{"compound": "H-covered Ge(001)-2×1", "system": "reaction GeH4(g) + H* → GeH3* + H2(g) (exchange with a surface group; the molecule's Ge atom gives one of its own H atoms to the leaving group, and takes the surface's) at a surface Ge atom, 2.56 nm² cell", "method": "transition-state theory on r2SCAN+rVV10", "remark": "not checked against measurements; a lower path may exist", "decadic logarithm of the rate per available site in 1/s, from the gas phase over the barrier, at 1 Torr and 300 °C": -11.6, "decadic logarithm of the rate per available site in 1/s, from the gas phase over the barrier, at 1 Torr and 400 °C": -9.2, "decadic logarithm of the rate per available site in 1/s, from the gas phase over the barrier, at 1 Torr and 500 °C": -7.3, "log10 k_ads→TS (k in s⁻¹) at 300 °C": -3.9, "log10 k_ads→TS (k in s⁻¹) at 400 °C": -1.3}
{"compound": "fluorinated α-Al2O3(0001), with 15.3 bridging F per nm²", "system": "etch step *AlF3 + HF(g) → *AlF3-F + H (on 1 O) (HF splitting its H-F bond), 1.37 nm² cell", "method": "transition-state theory on HSE06-D3(BJ)//r2SCAN+rVV10", "remark": "not checked against measurements; a lower path may exist; a surface atom is also pulled from its site", "log base 10 of the number of barrier crossings per second per open site from the gas at 25 °C and 1 Torr": -62.5, "log base 10 of the number of barrier crossings per second per open site from the gas at 250 °C and 1 Torr": -34.5, "log base 10 of the number of barrier crossings per second per open site from the gas at 600 °C and 1 Torr": -19.6, "log10 of the elementary-step rate constant in s⁻¹ from the adsorbed state at T = 25 °C": -55.8}
{"compound": "Si(100)-(2×1):F with one F on each dimer atom", "system": "etch step (*Si)GeF3 + HF(g) → *SiH + GeF4(g) (HF breaking the last Ge-Si back bond; once the site has reacted with 2 F2; Ge in place of the reacting Si atom), A = 1.18 nm² per surface cell", "method": "transition-state theory on rev-vdW-DF2//r2SCAN+rVV10", "remark": "r2SCAN+rVV10 missed its lab check on barriers", "log10 of the rate in s⁻¹ at which a free site reacts over the barrier with the gas at 1 Torr, 25 °C": -24.4, "log10 of the rate in s⁻¹ at which a free site reacts over the barrier with the gas at 1 Torr, 250 °C": -12.7, "log10 of the rate in s⁻¹ at which a free site reacts over the barrier with the gas at 1 Torr, 600 °C": -6.4, "log10 k_ads→TS (s⁻¹) at 25 °C, adsorbed state as reactant": -19.0, "log10 k_ads→TS (s⁻¹) at 250 °C, adsorbed state as reactant": -5.5, "log10 k_ads→TS (s⁻¹) at 600 °C, adsorbed state as reactant": 1.7}
{"compound": "α-cristobalite SiO2(101) with 4.9 single silanols per nm²", "system": "reaction O-H* + Si2H6 → O-SiH3* + SiH4 (first ligand exchange), 1.63 nm² cell", "method": "transition-state theory on ωB97M-V//r2SCAN+rVV10", "remark": "r2SCAN+rVV10 missed its lab check on barriers; a lower path may exist", "decadic logarithm of the rate per available site in 1/s, from the gas phase over the barrier, at 1 Torr and 100 °C": -18.2, "decadic logarithm of the rate per available site in 1/s, from the gas phase over the barrier, at 1 Torr and 200 °C": -14.0, "decadic logarithm of the rate per available site in 1/s, from the gas phase over the barrier, at 1 Torr and 300 °C": -11.3, "decadic logarithm of the rate per available site in 1/s, from the gas phase over the barrier, at 1 Torr and 400 °C": -9.4, "log10 k_ads→TS (k in s⁻¹) at 100 °C": -12.5, "log10 k_ads→TS (k in s⁻¹) at 200 °C": -7.5}
{"compound": "Si0.5Ge0.5(100)-(2×1), with one H on each dimer atom", "system": "etch step (*Ge)(*Si)Si(OH)2 + H2O(g) → (*Ge)Si(OH)3 + *SiH (H2O breaking the Si-Si back bond; once the site has reacted with 1 H2O), at the Si that starts bonded to O at 1.64, O at 1.65, Si at 2.36 and Ge at 2.41 Å, whose 2.36 Å bond breaks, 1.22 nm² cell", "method": "transition-state theory on rev-vdW-DF2//r2SCAN+rVV10", "remark": "r2SCAN+rVV10 missed its lab check on barriers; one random arrangement of the alloy", "log base 10 of the number of barrier crossings per second per open site from the gas at 25 °C and 1 Torr": -12.7, "log base 10 of the number of barrier crossings per second per open site from the gas at 250 °C and 1 Torr": -6.5, "log base 10 of the number of barrier crossings per second per open site from the gas at 600 °C and 1 Torr": -3.1, "log10 of the elementary-step rate constant in s⁻¹ from the adsorbed state at T = 25 °C": -9.3, "log10 of the elementary-step rate constant in s⁻¹ from the adsorbed state at T = 250 °C": -0.3, "log10 of the elementary-step rate constant in s⁻¹ from the adsorbed state at T = 600 °C": 4.5}
{"compound": "β-Si3N4(0001) with 6.0 NH2 and 6.0 NH per nm²", "system": "etch step (*N)2Si(OH)2 + H2O(g) → (*N)Si(OH)3 + *NH (H2O breaking the Si-N back bond; once the site has reacted with 1 H2O; the site also has a dative bond to *NH2), 1.50 nm² cell", "method": "transition-state theory on ωB97M-V//r2SCAN+rVV10", "remark": "r2SCAN+rVV10 missed its lab check on barriers; a higher saddle may lie on the way; a lower path may exist", "log10 of the rate in s⁻¹ at which a free site reacts over the barrier with the gas at 1 Torr, 25 °C": -10.6, "log10 of the rate in s⁻¹ at which a free site reacts over the barrier with the gas at 1 Torr, 250 °C": -5.4, "log10 of the rate in s⁻¹ at which a free site reacts over the barrier with the gas at 1 Torr, 600 °C": -2.5, "log10 k_ads→TS (s⁻¹) at 25 °C, adsorbed state as reactant": -8.6, "log10 k_ads→TS (s⁻¹) at 250 °C, adsorbed state as reactant": 0.1, "log10 k_ads→TS (s⁻¹) at 600 °C, adsorbed state as reactant": 4.7}
{"compound": "(001)-oriented tetragonal SrTiO3 with a clean TiO2-terminated surface", "system": "etch step CH3Cl(g) → CH3 (on 1 O) + Cl (on 1 Ti) (CH3Cl breaking its C-Cl bond), A = 1.21 nm² per surface cell", "method": "transition-state theory on rev-vdW-DF2//r2SCAN+rVV10", "remark": "not checked against measurements", "log10 of the rate in s⁻¹ at which a free site reacts over the barrier with the gas at 1 Torr, 25 °C": -11.6, "log10 of the rate in s⁻¹ at which a free site reacts over the barrier with the gas at 1 Torr, 250 °C": -6.1, "log10 of the rate in s⁻¹ at which a free site reacts over the barrier with the gas at 1 Torr, 600 °C": -3.0, "log10 k_ads→TS (s⁻¹) at 25 °C, adsorbed state as reactant": -9.4, "log10 k_ads→TS (s⁻¹) at 250 °C, adsorbed state as reactant": -0.4, "log10 k_ads→TS (s⁻¹) at 600 °C, adsorbed state as reactant": 4.5}
{"compound": "bare (101) surface of anatase TiO2", "system": "etch step *Ti + *OH + HBr(g) → *Ti-Br + H2O(g) (HBr turning OH into H2O; once the site has reacted with 1 HBr), 1.16 nm² slab model", "method": "transition-state theory on HSE06-D3(BJ)//r2SCAN+rVV10", "remark": "not checked against measurements; the barrier may be largely the molecule's release from another site; the products lie above the transition state", "log base 10 of the number of barrier crossings per second per open site from the gas at 250 °C and 1 Torr": 4.7, "log base 10 of the number of barrier crossings per second per open site from the gas at 600 °C and 1 Torr": 4.0, "log10 of the elementary-step rate constant in s⁻¹ from the adsorbed state at T = 25 °C": 3.4, "log10 of the elementary-step rate constant in s⁻¹ from the adsorbed state at T = 250 °C": 7.6, "log10 of the elementary-step rate constant in s⁻¹ from the adsorbed state at T = 600 °C": 9.8}
{"compound": "clean m-HfO2(-111)", "system": "etch step CH3F(g) → CH3 (on 1 O) + F (on 1 Hf) (CH3F breaking its C-F bond), A = 1.31 nm² per surface cell", "method": "transition-state theory on ωB97M-V//r2SCAN+rVV10", "remark": "not checked against measurements", "log10 of the rate in s⁻¹ at which a free site reacts over the barrier with the gas at 1 Torr, 250 °C": -6.6, "log10 of the rate in s⁻¹ at which a free site reacts over the barrier with the gas at 1 Torr, 600 °C": -3.1, "log10 k_ads→TS (s⁻¹) at 25 °C, adsorbed state as reactant": -14.6, "log10 k_ads→TS (s⁻¹) at 250 °C, adsorbed state as reactant": -3.2, "log10 k_ads→TS (s⁻¹) at 600 °C, adsorbed state as reactant": 2.9}
{"compound": "otherwise hydrogen-covered (000-1) face of 4H-SiC", "system": "reaction H(g) + CH3* → CH4(g) (abstraction by a radical) at a surface C atom, H* on a neighboring C, 0.98 nm² periodic cell", "method": "transition-state theory on HSE06-D3(BJ)//r2SCAN+rVV10", "remark": "r2SCAN+rVV10 missed its lab check on barriers", "decadic logarithm of the rate of passage over the barrier (s⁻¹ per empty site) starting from gas at 1 Torr and 1100 °C": 1.2, "decadic logarithm of the rate of passage over the barrier (s⁻¹ per empty site) starting from gas at 1 Torr and 1350 °C": 1.9, "decadic logarithm of the rate of passage over the barrier (s⁻¹ per empty site) starting from gas at 1 Torr and 1600 °C": 2.4}
{"compound": "clean InP(110) surface", "system": "reaction AsH3(g) → AsH2* + H* (dissociative adsorption; AsH2 goes to the In atom and H to the P atom) at two bonded surface atoms (bare In and bare P), lateral cell size 1.47 nm²", "method": "transition-state theory on HSE06-D3(BJ)//r2SCAN+rVV10", "remark": "r2SCAN+rVV10 missed its lab check on barriers", "decadic logarithm of the rate of passage over the barrier (s⁻¹ per empty site) starting from gas at 1 Torr and 400 °C": 0.3, "decadic logarithm of the rate of passage over the barrier (s⁻¹ per empty site) starting from gas at 1 Torr and 550 °C": 0.8, "decadic logarithm of the rate of passage over the barrier (s⁻¹ per empty site) starting from gas at 1 Torr and 700 °C": 1.2, "log10 surface reaction rate constant (s⁻¹, from the adsorbed state, 400 °C)": 4.5, "log10 surface reaction rate constant (s⁻¹, from the adsorbed state, 550 °C)": 6.0, "log10 surface reaction rate constant (s⁻¹, from the adsorbed state, 700 °C)": 6.9}
{"compound": "bare Cu(110)", "system": "etch step HF(g) → F (on 2 Cu) + H (on 3 Cu) (HF breaking its H-F bond), 1.08 nm² cell", "method": "transition-state theory on RPBE//r2SCAN+rVV10", "remark": "not checked against measurements", "log10 of the rate in s⁻¹ at which a free site reacts over the barrier with the gas at 1 Torr, 25 °C": -4.6, "log10 of the rate in s⁻¹ at which a free site reacts over the barrier with the gas at 1 Torr, 250 °C": -1.2, "log10 of the rate in s⁻¹ at which a free site reacts over the barrier with the gas at 1 Torr, 600 °C": 0.8}
{"compound": "SnF4(001)", "system": "ligand transfer F* + SiCl4 → Cl* + SiFCl3, which hands Cl to a top Sn atom (originally bonded to 6 F), 1.65 nm² cell", "method": "transition-state theory on HSE06-D3(BJ)//r2SCAN+rVV10", "remark": "r2SCAN+rVV10 missed its lab check on barriers", "log10 of the rate in s⁻¹ at which a free site reacts over the barrier with the gas at 1 Torr, 150 °C": -9.3, "log10 of the rate in s⁻¹ at which a free site reacts over the barrier with the gas at 1 Torr, 250 °C": -7.4, "log10 of the rate in s⁻¹ at which a free site reacts over the barrier with the gas at 1 Torr, 350 °C": -6.1, "log10 k_ads→TS (s⁻¹) at 150 °C, adsorbed state as reactant": -1.3, "log10 k_ads→TS (s⁻¹) at 250 °C, adsorbed state as reactant": 1.2, "log10 k_ads→TS (s⁻¹) at 350 °C, adsorbed state as reactant": 2.9}